Simulation summary

InAlTe2 (space group I4/mcm); HSE06; theoretical minimum direct energy gap: 0.38 eV
Ti5Sb2S3 (space group R-3m); PBE; average volume per atom: 17.4 Å³ per atom
BaPb(CO3)2 (space group Pm); r2SCAN; electronic contribution to the dielectric constant from r2SCAN: 3.43
K2CuOsO6 (space group I4/mmm); r2SCAN; largest local moment: 0.66 Bohr magnetons; saturation magnetisation μ_0M_s: 0.00 T; magnetic energy difference ΔE = E_other − E_FM (lowest-energy other order): -60 meV per magnetic atom
Ga2Si9O20 (space group I-4); r2SCAN; E_f: -2.77 eV/atom
NaTlS (space group P4/nmm); r2SCAN+rVV10; magnetic moment per atom: 0.00 μB/atom
Ti9Ge (space group Amm2); r2SCAN; average volume per atom: 16.8 Å³ per atom
KCuCrSe3 (space group Cmcm); PBE; average volume per atom: 23.1 Å³ per atom